First-principles data

VOF (vanadium(III) oxyfluoride) [P4_12_12], neutral F-site vacancy (v_F), 24-site supercell, all Δμ = 0 relative to the elemental phases / r²SCAN / E_form: 6.0 eV
Zr5Rh2Pt [Fmmm], neutral B interstitial (B_i), 32-site supercell, all Δμ = 0 relative to the elemental phases / MS-PBEl (remark: doubtful: it includes the strain energy of another functional's geometry) / E_form: -0.1 eV
Ti3Ir2Zn3 [P-62m], neutral native Zn interstitial (Zn_i), 24-site supercell, all Δμ = 0 relative to the elemental phases / HSE (remark: doubtful: it includes the strain energy of another functional's geometry) / E_form: -0.1 eV
ordered In0.375Ga0.625As [R3m], neutral As-site vacancy (V_As) (site 3 of 8), 48-site supercell, all Δμ = 0 relative to the elemental phases / r²SCAN (remark: doubtful: the cells may differ in a second way, such as a distortion that only some of them made, so their differences needn't come from the stated change) / E_form: 3.6 eV
Ga4P3Sb [I-42m], neutral Ga-on-P antisite (site 2 of 2), 32-atom cell, from the pure elements / GGA-PBEsol (remark: doubtful) / E_form: 1.7 eV
YNi3Si3 [I4/mmm], neutral Si-site vacancy (V_Si) (4-fold site), 28-site supercell, all Δμ = 0 relative to the elemental phases / HSE (remark: doubtful: it includes the strain energy of another functional's geometry) / E_form: 2.5 eV
In2AlN3 [P6_3mc], neutral N-site vacancy (V_N) (next to 3 Al and 1 In), 48-site supercell, all Δμ = 0 relative to the elemental phases / PET-OMat-S (machine-learned potential) / E_form: 2.9 eV
Mg2Zn4S5Se [Cm], neutral S-site vacancy (V_S) (site 1 of 5), 36-site supercell, all Δμ = 0 relative to the elemental phases / GGA-PBEsol / E_form: 3.8 eV
Ge10SiC [Cm], neutral Ge-site vacancy (V_Ge) (site 2 of 10), 36-site supercell, all Δμ = 0 relative to the elemental phases / MS1 (remark: doubtful: it includes the strain energy of another functional's geometry) / E_form: 2.6 eV
InGa5P6 [R3], neutral P interstitial, 24-atom cell, from the pure elements / DFT-LDA (remark: doubtful: it includes the strain energy of another functional's geometry) / E_form: 2.6 eV
Ca5Mg4Al [P4/mmm], neutral Ca-site vacancy (V_Ca) (site 1 of 3), 40-site supercell, all Δμ = 0 relative to the elemental phases / r²SCAN (remark: doubtful) / E_form: 1.4 eV
ordered Rb0.5K1.5NaAs [P3m1], neutral Na-site vacancy (V_Na) (site 2 of 2), 32-site supercell, all Δμ = 0 relative to the elemental phases / r2SCAN+rVV10 / E_form: 1.4 eV